Computed values

When AuCu$_{4}$Ni [No. 12] is calculated with r²SCAN, the real part of the dielectric constant at a wavelength of 633 nm is -12 and the ε$_{2}$ at 633 nm is 17.
When C$_{12}$H$_{13}$N$_{2}$O$_{8}$V [No. 2] is calculated with HSE, the theoretical minimum vertical gap between the valence and conduction bands is 4.45 eV and the theoretical band gap including spin-orbit coupling is 4.40 eV.